{"formula": "Si(001)–YSe interface", "xc": "r2SCAN with HSE06 band edges", "remark": "this method failed its lab check", "Schottky barrier Φ_n [eV]": 0.45, "Schottky barrier Φ_p [eV]": 0.67}
{"formula": "Pm-3m LaSn3(110) on Pbcn AlTaO4(010)", "xc": "r2SCAN+rVV10 with HSE06 band edges", "remark": "this method failed a lab check: a barrier's change between two metals on one substrate", "Schottky barrier Φ_n [eV]": 0.67, "Schottky barrier Φ_p [eV]": 4.31}
{"formula": "Si(111)–CoSi2 interface, with Hf segregation", "xc": "r2SCAN with HSE06 band edges", "remark": "this method failed its lab check", "Schottky barrier Φ_n [eV]": 0.21, "Schottky barrier Φ_p [eV]": 0.91}
{"formula": "3C-SiC(001)–WB interface", "xc": "r2SCAN with HSE06 band edges", "remark": "this method failed its lab check", "Schottky barrier Φ_n [eV]": 0.90, "Schottky barrier Φ_p [eV]": 1.32}
{"formula": "Ta2C on Si(001)", "xc": "r2SCAN with HSE06 band edges", "remark": "this method failed its lab check", "Schottky barrier Φ_n [eV]": 0.40, "Schottky barrier Φ_p [eV]": 0.71}
{"formula": "AlN(10-10)–PtSn2 interface", "xc": "r2SCAN with HSE06 band edges", "remark": "this method failed its lab check", "Schottky barrier Φ_n [eV]": 2.74, "Schottky barrier Φ_p [eV]": 2.87}
{"formula": "cubic CuAu3(111) on top of SiO2(101) (P41212)", "xc": "r2SCAN+rVV10 with HSE06 band edges", "remark": "this method failed a lab check: a barrier's change between two metals on one substrate", "Schottky barrier Φ_n [eV]": 3.67, "Schottky barrier Φ_p [eV]": 3.89}
{"formula": "SiGe(110)–TiSb interface", "xc": "r2SCAN with HSE06 band edges", "remark": "this method failed its lab check", "Schottky barrier Φ_n [eV]": 0.50, "Schottky barrier Φ_p [eV]": 0.53}